Calculations on MnAu₆Zn (P2₁/m, #11) (compare: mixture) with BEEF-vdW against the same mixture relaxed again yield a BEEF-vdW energy relative to the mixture of competing phases of 4 meV/atom.